wurtzite aluminum nitride (P6$_3$mc, hexagonal), Zr$_{Al}$-Zr$_{Al}$, charge -1, spin 1/2, about Cs symmetry, nucleus: Al with 4 N at 1.88 to 1.90 Å, 5.4 Å from the atom with the most spin, mean of 2 alike by PBEsol on HSE06 geometries (remark: the isotropic part lacks core polarization) -> a$_{iso}$(²⁷Al) 5.98 MHz, b(²⁷Al) = (A$_∥$ − A$_{iso}$)/2 0.39 MHz